[r²SCAN] Mn substituting for Al at the Σ5 (310)[001] symmetric tilt grain boundary in CsCl-type RhAl, one solute atom per 0.84 nm² (remark: not checked against measurements): E_seg,min (from a substitutional site in bulk RhAl, negative if bound) = -0.07 eV